With r2SCAN meta-GGA, we obtain for Cr4AlLiS8 (F-43m) a magnetic moment of 0.0 μB per atom.